Computed values

DFT (r2SCAN) gives an added Mn atom in a-Si3N4 (in the +2 charge state, mean over the most stable site of each cell) (remark: this method missed its lab check; a learned potential made the glass; the guest binds to a flaw of the glass in some cells) a dNN of Mn of 2.03 Å.
DFT (r2SCAN) predicts that Mn_i at the interstitial-type Frank partial in Si in Fd-3m (Burgers vector 1/3⟨111⟩, line along ⟨110⟩, fault plane (111), core structure: 5/7 ring, with every atom fourfold, one defect per 15.4 Å of line) has a nearest-neighbour distance of Mn in the bulk, charge state +1 of 2.42 Å, a Lowdin charge of Mn, bulk defect in charge state +1 of 0.80 e and a m_Hirshfeld(Mn) in the bulk, q = +1 of 3.27 μB.
DFT (r2SCAN) gives an extra Mn atom in organosilicate glass (SiCOH) with CH2 as a quarter of its bridges (charge +2, mean over cells' lowest sites) (remark: this method missed its lab check; the glass is a bond-switching model) a dNN of Mn of 2.05 Å.
DFT (r2SCAN) gives one excess Mn atom in methyl-terminated silicate glass (SiCOH) having 2 methyl groups per 3 Si atoms (in the 0 charge state, mean over the most stable site of each cell) (remark: this method missed its lab check; the glass is a bond-switching model) a dNN of Mn of 1.69 Å.
DFT (r2SCAN) predicts that manganese on the germanium site at the undissociated screw dislocation in Ge in Fd-3m (Burgers vector 1/2⟨110⟩, line along ⟨110⟩, core structure: glide set, reconstructed with a double period, one defect per 16.1 Å of line) has a nearest-neighbour distance of Mn in the bulk, charge state -2 of 2.44 Å, a Lowdin charge of Mn, bulk defect in charge state -2 of 1.01 e and a m_Hirshfeld(Mn) in the bulk, q = -2 of 4.19 μB.